Task: estimate the r2SCAN result for Ca4O19Ta6 (I23).
Answer: ⟨q_Bader⟩(Ca) 1.66 e, ⟨q_Bader⟩(Ta) 3.03 e and ⟨q_Bader⟩(O) -1.31 e

Q: What does r2SCAN give for GaSiP3 (Pnma)?
A: The ⟨q_Bader⟩(Ga) is 0.97 e, the ⟨q_Bader⟩(Si) is 2.07 e and the ⟨q_Bader⟩(P) is -1.01 e.

Task: estimate the r2SCAN result for Ba5Sr3Ni2 (Ibam).
Answer: ⟨q_Bader⟩(Ba) 0.50 e, ⟨q_Bader⟩(Sr) 0.34 e and ⟨q_Bader⟩(Ni) -1.77 e

Q: What does r2SCAN give for CdCsF6Sc (Imma)?
A: The ⟨q_Bader⟩(Cs) is 0.95 e, the ⟨q_Bader⟩(Cd) is 1.51 e, the ⟨q_Bader⟩(Sc) is 2.25 e and the ⟨q_Bader⟩(F) is -0.79 e.

Q: What does r2SCAN give for As3Ba2InPd4 (P-4m2)?
A: The ⟨q_Bader⟩(Ba) is 1.29 e, the ⟨q_Bader⟩(Pd) is -0.43 e, the ⟨q_Bader⟩(In) is 0.45 e and the ⟨q_Bader⟩(As) is -0.43 e.

Q: What does r2SCAN+rVV10 give for tin monotelluride (R3m)?
A: The ⟨q_Bader⟩(Sn) is 0.68 e and the ⟨q_Bader⟩(Te) is -0.68 e.

Q: What does r2SCAN give for La8PtSn2 (C2/m)?
A: The ⟨q_Bader⟩(La) is 0.77 e, the ⟨q_Bader⟩(Pt) is -2.38 e and the ⟨q_Bader⟩(Sn) is -1.91 e.

Task: estimate the r2SCAN result for Ag2Pd8Rh (C2/m).
Answer: ⟨q_Bader⟩(Rh) 0.16 e, ⟨q_Bader⟩(Pd) -0.05 e and ⟨q_Bader⟩(Ag) 0.13 e

Q: What does r2SCAN give for La3O7Ta (Cmmm)?
A: The ⟨q_Bader⟩(La) is 2.16 e, the ⟨q_Bader⟩(Ta) is 3.04 e and the ⟨q_Bader⟩(O) is -1.36 e.

Task: estimate the r2SCAN result for Ba2GePt (P2_1/m).
Answer: ⟨q_Bader⟩(Ba) 1.18 e, ⟨q_Bader⟩(Pt) -1.43 e and ⟨q_Bader⟩(Ge) -0.93 e

Task: estimate the r2SCAN result for post-perovskite CaO3Rh.
Answer: ⟨q_Bader⟩(Ca) 1.59 e, ⟨q_Bader⟩(Rh) 1.57 e and ⟨q_Bader⟩(O) -1.05 e

Q: What does r2SCAN give for BaSr2Re2O9 (R-3m)?
A: The ⟨q_Bader⟩(Ba) is 1.59 e, the ⟨q_Bader⟩(Sr) is 1.67 e, the ⟨q_Bader⟩(Re) is 2.77 e and the ⟨q_Bader⟩(O) is -1.17 e.

Q: What does r2SCAN give for Cu2STe (R3m)?
A: The ⟨q_Bader⟩(Cu) is 0.44 e, the ⟨q_Bader⟩(Te) is -0.13 e and the ⟨q_Bader⟩(S) is -0.74 e.

Q: What does r2SCAN give for BiO6Y3 (R-3)?
A: The ⟨q_Bader⟩(Y) is 2.22 e, the ⟨q_Bader⟩(Bi) is 1.87 e and the ⟨q_Bader⟩(O) is -1.42 e.

Q: What does r2SCAN give for AlS6Sr2U (P2_1/c)?
A: The ⟨q_Bader⟩(Sr) is 1.57 e, the ⟨q_Bader⟩(Al) is 2.36 e, the ⟨q_Bader⟩(U) is 2.15 e and the ⟨q_Bader⟩(S) is -1.28 e.

Task: estimate the r2SCAN result for IrNi2Pd (Pmmm).
Answer: ⟨q_Bader⟩(Ni) 0.30 e, ⟨q_Bader⟩(Ir) -0.35 e and ⟨q_Bader⟩(Pd) -0.24 e

Task: estimate the r2SCAN result for AtO2PbSb (Cmcm).
Answer: ⟨q_Bader⟩(Pb) 1.28 e, ⟨q_Bader⟩(Sb) 1.85 e, ⟨q_Bader⟩(O) -1.29 e and ⟨q_Bader⟩(At) -0.55 e

Q: What does r2SCAN+U+rVV10 give for Br6RbTlW (P-31c)?
A: The ⟨q_Bader⟩(Rb) is 0.86 e, the ⟨q_Bader⟩(Tl) is 0.72 e, the ⟨q_Bader⟩(W) is 1.86 e and the ⟨q_Bader⟩(Br) is -0.57 e.

Q: What does r2SCAN+rVV10 give for ClCuI2 (P2_1/m)?
A: The ⟨q_Bader⟩(Cu) is 0.56 e, the ⟨q_Bader⟩(I) is 0.02 e and the ⟨q_Bader⟩(Cl) is -0.61 e.

Task: estimate the r2SCAN+rVV10 result for Sn5Se6 (C2/m).
Answer: ⟨q_Bader⟩(Sn) 0.99 e and ⟨q_Bader⟩(Se) -0.83 e

Q: What does r2SCAN give for Co4GaGe3 (R3)?
A: The ⟨q_Bader⟩(Co) is -0.10 e, the ⟨q_Bader⟩(Ga) is 0.34 e and the ⟨q_Bader⟩(Ge) is 0.02 e.

Q: What does r2SCAN give for Ni2RhTi2 (P4/mbm)?
A: The ⟨q_Bader⟩(Ti) is 1.45 e, the ⟨q_Bader⟩(Ni) is -0.98 e and the ⟨q_Bader⟩(Rh) is -0.93 e.

Task: estimate the r2SCAN+rVV10 result for C8H18BBr2NO2 (P-1).
Answer: ⟨q_Bader⟩(C) 0.27 e, ⟨q_Bader⟩(H) 0.05 e, ⟨q_Bader⟩(B) 1.87 e, ⟨q_Bader⟩(O) -1.20 e, ⟨q_Bader⟩(N) -1.30 e and ⟨q_Bader⟩(Br) -0.59 e

Task: estimate the r2SCAN result for Al2Pd8Zn (Immm).
Answer: ⟨q_Bader⟩(Pd) -0.55 e, ⟨q_Bader⟩(Zn) 0.54 e and ⟨q_Bader⟩(Al) 1.92 e